DFT results

1. clean Cu(111), reaction Hf(NMe2)4 → C8H23HfN4* + H* (by C-H scission; Hf(NMe2)4 = tetrakis(dimethylamido)hafnium) at a full inhibitor layer of 1-octanethiol (bound by OctSH → C8H17S* + ½ H2; 6.1 per nm²), cell footprint 1.48 nm², gas pressure set to 10 Pa: transition-state theory on rev-vdW-DF2//r2SCAN+rVV10 (remark: not checked against measurements; a structure isn't fully relaxed; a surface atom is drawn up, over an unknown barrier; from a constrained structure, not a true saddle; its electronic state is in doubt; with estimated vibrations) log10 of the rate constant from the adsorbed state in s⁻¹ at 250 °C -32.6
2. amorphous Ta2O5 with 4.7 OH/nm², reaction [C4H9S]* + Ru(EtCp)2 → EtCp* + [C4H9S]Ru(EtCp) (Ru(EtCp)2 = bis(ethylcyclopentadienyl)ruthenium) at a full inhibitor layer of butanethiol (bound by BuSH + OH* → C4H9S* + H2O; 3.1 per nm²), less one molecule per cell,, cell footprint 1.27 nm², gas pressure set to 10 Pa: transition-state theory on rev-vdW-DF2//r2SCAN+rVV10 (remark: not checked against measurements; from a constrained structure, not a true saddle; one patch of a glass that a learned potential made; the products lie above the transition state; the slab has a lower form; with estimated vibrations) log10 of the rate constant from the adsorbed state in s⁻¹ at 250 °C -10.6
3. clean W(110), reaction Hf(NEtMe)4 → Hf(NEtMe)3* + NEtMe* (Hf(NEtMe)4 = tetrakis(ethylmethylamido)hafnium) at a full inhibitor layer of butylphosphonic acid (bound by BuPO3H2 → PC4H10O3* + ½ H2; 5.4 per nm²), less one molecule per cell,, cell footprint 1.48 nm², gas pressure set to 10 Pa: transition-state theory on rev-vdW-DF2//r2SCAN+rVV10 (remark: not checked against measurements; a surface atom is drawn up, over an unknown barrier; from a constrained structure, not a true saddle; its electronic state is in doubt; the inhibitors move aside, over an unknown barrier; the reference layer relaxed to a lower form; with estimated vibrations) log10 of the rate constant from the adsorbed state in s⁻¹ at 250 °C -105.4
4. methylated amorphous SiO2 with 2.8 × 10¹⁴ Si-CH3/cm² and 1.4 × 10¹⁴ OH/cm² (SiOCH model), reaction O-H* + SiH3Cl → O-SiH2Cl* + H2, cell footprint 1.45 nm², gas pressure set to 10 Pa: transition-state theory on optB88-vdW//r2SCAN+rVV10 (remark: r2SCAN+rVV10 missed its lab check on sticking probabilities; one patch of a glass that a learned potential made; the slab may have a lower form; with estimated vibrations) log10 of the rate constant from the adsorbed state in s⁻¹ at 250 °C -3.0
5. bare Ru(0001), reaction [C4H9N]H* + HfCl4 → [C4H9N]HfCl3* + HCl at a full inhibitor layer of butylamine (bound by BuNH2 → C4H10N* + ½ H2; 2.5 per nm²), 1.57 nm² cell, gas at 10 Pa: transition-state theory on rev-vdW-DF2//r2SCAN+rVV10 (remark: not checked against measurements; from a constrained structure, not a true saddle; the products lie above the transition state; with estimated vibrations) log10 of the rate constant from the adsorbed state in s⁻¹ at 250 °C -2.3
6. bare TiN(100), reaction benzaldehyde → C7H5O* + H* (by C-H scission, with the H going to the surface's N), 1.16 nm² cell, gas at 10 Pa: transition-state theory on rev-vdW-DF2//r2SCAN+rVV10 (remark: this method missed its lab check on sticking probabilities; with estimated vibrations) log10 of the rate constant from the adsorbed state in s⁻¹ at 250 °C -4.8
7. amorphous Al2O3 with 7.2 OH/nm², reaction [C6H6N]* + GaMe3 → Me* + [C6H6N]GaMe2 (GaMe3 = trimethylgallium) at a full inhibitor layer of aniline (bound by aniline + OH* → C6H6N* + H2O; 4.5 per nm²), cell footprint 1.11 nm², gas pressure set to 10 Pa: transition-state theory on rev-vdW-DF2//r2SCAN+rVV10 (remark: not checked against measurements; from a constrained structure, not a true saddle; one patch of a glass that a learned potential made; the slab has a lower form; with estimated vibrations) log10 of the rate constant from the adsorbed state in s⁻¹ at 250 °C -14.9
8. clean C54-TiSi2(001), reaction Hf(NMe2)4 → C8H23HfN4* + H* (by C-H scission; Hf(NMe2)4 = tetrakis(dimethylamido)hafnium) at a full inhibitor layer of butylphosphonic acid (bound by BuPO3H2 → PC4H10O3* + H*; 3.8 per nm²), less one molecule per cell,, cell footprint 1.57 nm², gas pressure set to 10 Pa: transition-state theory on optB88-vdW//r2SCAN+rVV10 (remark: not checked against measurements; the slab has a lower form; with estimated vibrations) log10 of the rate constant from the adsorbed state in s⁻¹ at 250 °C -2.2
9. amorphous HfO2 with 6.7 OH per nm², reaction O-H* + Hf(MeCp)2Me2 → O-Hf(MeCp)Me2* + MeCpH (Hf(MeCp)2Me2 = dimethylbis(methylcyclopentadienyl)hafnium) at a full inhibitor layer of acetic acid (bound by AcOH + OH* → C2H3O2* + H2O; 6.7 per nm²), less one molecule per cell,, 1.19 nm² cell, gas at 10 Pa: transition-state theory on HSE06-D3(BJ)//r2SCAN+rVV10 (remark: not checked against measurements; a higher saddle may lie on the way; a surface atom is drawn up, over an unknown barrier; from a constrained structure, not a true saddle; one patch of a glass that a learned potential made; the true top may be higher; with estimated vibrations) log10 of the rate constant from the adsorbed state in s⁻¹ at 250 °C -11.7
10. bare Pt(111), reaction Hf(MeCp)2Me2 → C14H19Hf* + H* (by C-H scission; Hf(MeCp)2Me2 = dimethylbis(methylcyclopentadienyl)hafnium), 1.07 nm² cell, gas at 10 Pa: transition-state theory on rev-vdW-DF2//r2SCAN+rVV10 (remark: this method missed its lab check on sticking probabilities; a lower path may exist; a lower, reacted state exists; its electronic state is in doubt; with estimated vibrations) log10 of the rate constant from the adsorbed state in s⁻¹ at 250 °C 10.1
11. amorphous Si3N4 with 4.3×10¹⁴ cm⁻² NH2 and 4.3×10¹⁴ cm⁻² NH, reaction [CHO2]* + Ru(EtCp)2 → EtCp* + [CHO2]Ru(EtCp) (Ru(EtCp)2 = bis(ethylcyclopentadienyl)ruthenium) at a full inhibitor layer of HCOOH (bound by HCOOH + NH2* → CHO2* + NH3; 4.3 per nm²), less one molecule per cell,, cell footprint 1.16 nm², gas pressure set to 10 Pa: transition-state theory on rev-vdW-DF2//r2SCAN+rVV10 (remark: not checked against measurements; a higher saddle may lie on the way; crowded by its periodic images; from a constrained structure, not a true saddle; its edge-sharing tetrahedra may be unusually reactive; one patch of a glass that a learned potential made; the slab has a lower form; with estimated vibrations) log10 of the rate constant from the adsorbed state in s⁻¹ at 250 °C -26.3
12. hydroxylated m-ZrO2(-111) surface (4.5 bridging OH/nm²), reaction Zr(NMe2)4 → Zr(NMe2)3* + NMe2* (Zr(NMe2)4 = tetrakis(dimethylamido)zirconium) at a full inhibitor layer of acetic acid (bound by AcOH + OH* → C2H3O2* + H2O; 4.5 per nm²), less one molecule per cell,, cell footprint 1.33 nm², gas pressure set to 10 Pa: transition-state theory on ωB97M-V//r2SCAN+rVV10 (remark: not checked against measurements; from a constrained structure, not a true saddle; with estimated vibrations) log10 of the rate constant from the adsorbed state in s⁻¹ at 250 °C 2.9
13. NH2/OH/NH-terminated amorphous Si2N2O (1.7, 3.4 and 3.4 groups/nm², respectively), reaction O-H* + Ru(tmm)(CO)3 → O-Ru(CO)3(tmm·H)* (Ru(tmm)(CO)3 = tricarbonyl(trimethylenemethane)ruthenium) at a full inhibitor layer of (dimethylamino)trimethylsilane (bound by SiMe3(NMe2) + H* → SiC3H9* + C2H7N; 2.5 per nm²), cell footprint 1.18 nm², gas pressure set to 10 Pa: transition-state theory on rev-vdW-DF2//r2SCAN+rVV10 (remark: not checked against measurements; from a constrained structure, not a true saddle; its edge-sharing tetrahedra may be unusually reactive; one patch of a glass that a learned potential made; the slab has a lower form; with estimated vibrations) log10 of the rate constant from the adsorbed state in s⁻¹ at 250 °C -24.7
14. 2×1-reconstructed Si(100) with both atoms of each dimer terminated by one H apiece, reaction Si-H* + SiCl4 → Si-SiCl3* + HCl, cell footprint 1.18 nm², gas pressure set to 10 Pa: transition-state theory on HSE06-D3(BJ)//r2SCAN+rVV10 (remark: r2SCAN+rVV10 missed its lab check on sticking probabilities; an upper limit; other bonds change too; with estimated vibrations) log10 of the rate constant from the adsorbed state in s⁻¹ at 250 °C -6.5
15. amorphous MoO3 with an OH density of 4.1 nm⁻², as a model of native Mo oxide, reaction MoOF4 → MoOF3* + F*, cell footprint 1.46 nm², gas pressure set to 10 Pa: transition-state theory on ωB97M-V//r2SCAN+rVV10 (remark: r2SCAN+rVV10 missed its lab check on sticking probabilities; from a constrained structure, not a true saddle; one patch of a glass that a learned potential made; with estimated vibrations) log10 of the rate constant from the adsorbed state in s⁻¹ at 250 °C 0.5
16. amorphous TiO2 with 4.1 OH/nm², reaction Ru(tmm)(CO)3 → Ru(tmm)(CO)2* + CO (Ru(tmm)(CO)3 = tricarbonyl(trimethylenemethane)ruthenium) at a full inhibitor layer of 3-hexyne (bound by hexyne + H* → C6H11*; 2.7 per nm²), less one molecule per cell,, cell footprint 1.46 nm², gas pressure set to 10 Pa: transition-state theory on rev-vdW-DF2//r2SCAN+rVV10 (remark: not checked against measurements; an unconfirmed saddle; one patch of a glass that a learned potential made; with estimated vibrations) log10 of the rate constant from the adsorbed state in s⁻¹ at 250 °C -3.0
17. Cu2O(100) model of the Cu native oxide, with 5.6 bridging OH sites per nm², reaction RuCpEt(CO)2 → C9H9O2Ru* + H* (by C-H scission; RuCpEt(CO)2 = dicarbonyl(cyclopentadienyl)(ethyl)ruthenium), cell footprint 1.43 nm², gas pressure set to 10 Pa: transition-state theory on optB88-vdW//r2SCAN+rVV10 (remark: r2SCAN+rVV10 missed its lab check on sticking probabilities; with estimated vibrations) log10 of the rate constant from the adsorbed state in s⁻¹ at 250 °C 0.2